Computed values

According to transition-state theory on RPBE//r²SCAN+rVV10, the reaction N-H* + AlMe2(OiPr) → N-AlMe(OiPr)* + CH4 (first ligand exchange) on β-Si3N4(0001) with 6.0 NH2 and 6.0 NH per nm² (1.50 nm² cell) (remark: r2SCAN+rVV10 missed its lab check on barriers) has a log10 of the rate constant of crossing the barrier in s⁻¹ (from the adsorbed state, 100 °C) of -1.4, a log10 of the rate constant of crossing the barrier in s⁻¹ (from the adsorbed state, 200 °C) of 1.6, a log10 of the rate constant of crossing the barrier in s⁻¹ (from the adsorbed state, 300 °C) of 3.6 and a log10 of the rate constant of crossing the barrier in s⁻¹ (from the adsorbed state, 400 °C) of 5.0. According to transition-state theory with Eckart tunneling on ωB97M-V//ωB97X-D3(BJ), the gas-phase protolysis TiI4 + HCl → TiClI3 + HI (remark: this method missed its lab check on rates) has a log10 of the reaction probability per collision (100 °C, high-pressure limit) of -11.4, a log10 of the reaction probability per collision (200 °C, high-pressure limit) of -9.5, a log10 of the reaction probability per collision (300 °C, high-pressure limit) of -8.3 and a log10 of the reaction probability per collision (400 °C, high-pressure limit) of -7.4. According to scalar-relativistic CCSD(T), an isolated pair of neutral P and Mn atoms (lowest electronic state found, relative to the separate atoms) (remark: not checked against measurements) has an interaction energy (1.2 Å apart) of 25.37 eV, an interaction energy (1.3 Å apart) of 16.02 eV, an interaction energy (1.4 Å apart) of 9.751 eV, an interaction energy (1.5 Å apart) of 5.663 eV, an interaction energy (1.6 Å apart) of 3.033 eV and an interaction energy (1.8 Å apart) of 0.445 eV. According to r²SCAN, diffusion of the Ni self-interstitial along the (101) twin boundary in MnP-type NiSi (remark: not checked against measurements) has a migration barrier (along [010]) of 0.24 eV. At the ωB97M-V/SMD//B3LYP-D4 level, the aqueous oxidation of the Si-Si bond of SiF-Si across the dimer of a nine-atom cage cut from Si(100) and capped with H (a cluster model of silicon) by H2O2 (3 additional explicit water molecules, 1 M etchant, stepwise oxidation) (remark: this method missed its lab check) shows a Gibbs energy of the reactant complex relative to the separated reactants (25 °C) of 29.8 kJ/mol, a Gibbs energy of the intermediate relative to the separated reactants (adduct, 25 °C) of 71.0 kJ/mol, a Gibbs energy of the second transition state relative to the separated reactants (Si-O forms, Si-Si breaks, O-O breaks and 2 H transfers, 25 °C) of 85.9 kJ/mol and a Gibbs energy of the product complex relative to the separated reactants (25 °C) of -481.7 kJ/mol. According to r²SCAN+rVV10//rev-vdW-DF2, the H-elimination step cyclo[C(CHC)CHCHCHCHCH]* → cyclo[C(CC)CHCHCHCHCH]* + H* on an Mo(111) slab (remark: not checked against measurements) has a reaction energy (each species adsorbed separately) of -0.23 eV. According to PBE0-D3(BJ)//ωB97X-D3(BJ), the formation of the CH2OH⁺/C2F5⁻ ion pair in electron collisions with free C2F5CH2OH molecules (parent molecule: 2,2,3,3,3-pentafluoro-1-propanol) (remark: not checked against measurements) has a thermochemical threshold energy at 0 K of 9.74 eV. According to ωB97M-V//ωB97X-D3(BJ), the gas-phase dissociation CuH(hfac) → CuH + hfac (hfac: hexafluoroacetylacetonato) (remark: not checked against measurements) has a bond dissociation energy at 0 K of 2.73 eV. At the r²SCAN level, interstitial N paired with Ru substituting for Cu in copper (Fm-3m) (supercell of 108 sites, pair distance 3.12 Å, 3 shared host neighbours, N with 6 neighbouring Cu) shows a change in the relaxation volume on pairing of -0.4 Å³, a largest displacement of a host atom of 0.15 Å, a Bader charge of Ru of -0.24 e, a shortest Ru-Cu distance of 2.53 Å, a displacement of Ru off the lattice site of 0.05 Å and a Bader charge of N of -1.18 e. According to r²SCAN+rVV10//rev-vdW-DF2, the reaction MoF4* → MoF3* + F* on Si-terminated Mo3Si(110) (remark: this method puts whole depositions too far uphill; a bond is so stretched that an adsorbate may be little more than its pieces) has a reaction energy (each species adsorbed separately) of -0.43 eV. At the HSE06 level, oxygen vacancy near the a-Al2O3/a-InGaZn4O7 interface (site with 2 Al and 1 In neighbors in amorphous Al2O3, 0.4 Å away from interface 2) (remark: one site in one model; one charge is only metastable; a nearby site is lower; a lower state of another sort isn't counted; includes a wider rearrangement of the stack; not converged with the cell's size; an unsure charge correction; a lower structure may be missing; this method missed its lab check) shows a transition level above valence band of amorphous InGaZn4O7 (+2/+1) of 3.92 eV, a transition level below conduction band of amorphous InGaZn4O7 (+2/+1) of -1.44 eV, a transition level above valence band of amorphous Al2O3 (+2/+1) of 4.00 eV, a transition level below conduction band of amorphous Al2O3 (+2/+1) of 1.44 eV, a transition level above valence band of amorphous InGaZn4O7 (+2/0) of 3.07 eV and a transition level below conduction band of amorphous InGaZn4O7 (+2/0) of -0.59 eV. At the r²SCAN level, interstitial H (charge -1) in Ga2O3 in the amorphous phase (remark: not checked against measurements; a learned potential made the glass; without the cell's charged background, about 0.2 eV higher per unit of positive charge; with the core hole its sign may differ; some sites aren't minima in HSE06; some sites include a lasting rearrangement of the glass; most sites probably have a lower form) shows an initial-state O 1s binding-energy shift (averaged over the O within 4 Å of the defect, relative to the same atoms without it, mean over 16 sites) of -0.14 eV, an initial-state O 1s binding-energy shift (averaged over the O within 4 Å of the defect, relative to the same atoms without it, lowest of 16 sites) of -0.28 eV and an initial-state O 1s binding-energy shift (averaged over the O within 4 Å of the defect, relative to the same atoms without it, highest of 16 sites) of 0.13 eV. According to r²SCAN, an O atom (bonded to 3 Ga at 1.84 to 1.88 Å) in amorphous mixed oxide of indium, gallium and zinc in the atomic proportions 1:3:2 (quenched structure 7, no defects) (remark: such values missed their lab check; a learned potential made the glass) has a quadrupole coupling C_Q of ¹⁷O of 6.07 MHz and a field-gradient asymmetry η of 0.21. According to transition-state theory on optB88-vdW//r²SCAN+rVV10 (no better than guessing on published processes), the initial uptake of RuO4 after the inhibitor butanethiol (100 Pa; a full layer wherever it stays) on adsorbate-free TiN(100) versus a-Si3N4 with coverages of 4.3 NH2 nm⁻² and 4.3 NH nm⁻² (at 10 Pa precursor) (remark: r2SCAN+rVV10 missed its lab check on sticking probabilities; first steps on ideal surfaces, not a film's selectivity; one patch of a glass that a learned potential made; the limits are for a further step that takes 1 s or no time; the slab has a lower form; this approach missed its lab check on selectivity; uptake on TiN(100) is rough) has a lower limit of log10 of the uptake rate on TiN(100) over that on Si3N4 (350 °C) of -2.6 and a upper limit of log10 of the uptake rate on TiN(100) over that on Si3N4 (350 °C) of -0.9. At the r²SCAN on r²SCAN+rVV10 geometries level, a free-standing (0001) film of 4 cation layers cut from wurtzite (P63mc) AlN (2×2 cell, with 3 × (OH⁻ added on the positive face and H⁺ added on the negative face) per 33 Å² cell) (remark: not checked against measurements; rough, as the bare film leaves this phase) shows an energy change from the bare film (per pair of charges put on the faces, taking up H2O, negative if favorable) of -3.436 eV. According to scalar-relativistic LDA, an isolated system of one neutral tellurium atom and one neutral lutetium atom (lowest state found, E(AB) − E(A) − E(B)) (remark: not checked against measurements) has an interaction energy (0.9 Å apart) of 436.8 eV, an interaction energy (1 Å apart) of 278.6 eV, an interaction energy (1.1 Å apart) of 181.5 eV, an interaction energy (1.2 Å apart) of 119.5 eV, an interaction energy (1.3 Å apart) of 78.89 eV and an interaction energy (1.4 Å apart) of 52.07 eV. According to r²SCAN with semicore states, an O atom (bonded to 2 In and 2 Zn at 2.00 to 2.19 Å) in amorphous mixed oxide of indium, gallium and zinc in the atomic proportions 2:1:1 (quenched structure 4, no defects) (remark: such values missed their lab check; a learned potential made the glass) has a quadrupole coupling C_Q of ¹⁷O of 3.01 MHz. At the r²SCAN ΔSCF on r²SCAN+rVV10 geometries level, an O atom (in C5CrO5; bonded to C, and to Ru of the surface; one of 2 alike) of reacted Cr(CO)6 (split into C5CrO5 (on Ru) and CO (on Ru)) on Ru(0001) slab with an ordered (2×2) overlayer of O adatoms in threefold hcp positions (¼ monolayer) (adsorbate coverage of 0.99 per nm²) (remark: not checked against measurements; other products may be lower) shows a core-level O 1s binding-energy shift (relative to O bonded to C in gaseous Cr(CO)6, after adding the adsorbate-free surface's work function) of -3.44 eV, an initial-state part of the O 1s shift (relative to O bonded to C in gaseous Cr(CO)6, after adding the adsorbate-free surface's work function) of -0.43 eV and a final-state (screening) part of the O 1s shift (relative to O bonded to C in gaseous Cr(CO)6, after adding the adsorbate-free surface's work function) of -3.01 eV. At the r²SCAN on r²SCAN+rVV10 geometries level, a surface Ir atom (bonded to 9 Ir, and to O of the adsorbate; 1.2 Å below the adsorbate-free surface's top heavy atom; one of 2 alike) beside reacted Si(OEt)4 (split into C6H15O3Si (on Ir and O) and C2H5O (on Ir)) on O-covered Ir(111) (0.25 ML, fcc sites, 2×2) (adsorbate coverage of 0.98 per nm²) (remark: other products may be lower) shows a Bader charge of Ir (ground state) of 0.17 e, a Bader charge of Ir (with the core hole, counting its charge) of 0.00 e and a range of the initial-state Ir 4f7/2 shifts over the like atoms (highest less lowest) of 0.32 eV. According to r²SCAN-D4//ωB97X-D3(BJ), the ionizing electron–SiH2(OH)2 collision in the gas phase that yields the SiH2(OH) cation, a neutral OH fragment and 2 free electrons (remark: not checked against measurements) has a thermochemical threshold energy at 0 K of 12.82 eV. According to GGA-PBEsol, wurtzite Al0.75Sc0.25N with Ga on 8.33% of the cation sites ((0001) film at +2% biaxial strain, one quasi-random Al32Sc12Ga4N48 cell) (remark: not checked against measurements) has a static permittivity perpendicular to c (at fixed strain) of 10.08 and a static permittivity along c (at fixed strain) of 14.39. At the HSE06 ΔSCF on r²SCAN+rVV10 geometries level, a C atom (bonded to 2 H and C, and to Ga of the surface) of intact adsorbed C2H4 on bare a-InGaZnO4 (adsorbate coverage of 0.86 per nm²) (remark: not checked against measurements; one small patch, and a learned potential made the glass; a bond of the surface opens) shows a core-level C 1s binding-energy shift (relative to C bonded to 2 H and C in gaseous C2H4) of -1.30 eV. At the r²SCAN level, the polar Pca2₁ phase of Hf0.5Zr0.5O2 with 6.25 cat.% Sc and compensating vacancies on 1.56% of O sites ((111)-oriented film, ε = -2% (biaxial), one Hf15Zr15Sc2O63 special quasirandom structure, monodomain, x1 along the long cell axis, x3 along P referenced to fluorite) (remark: not checked against measurements) shows an elastic constant C44 of 87 GPa, an elastic constant C55 of 90 GPa and an elastic constant C66 of 126 GPa. At the ωB97X-D3(BJ) level, a ligand-exchange intermediate for Rh(CH2CHCH2)(CO)2(g) + AlH3(g) → RhH(CO)2(g) + AlH2(CH2CHCH2)(g) (singlet, both breaking and forming bonds present) shows a Al-C distance (bond that the reaction forms) of 2.03 Å and a Al-C Mayer bond order (bond that the reaction forms) of 0.89.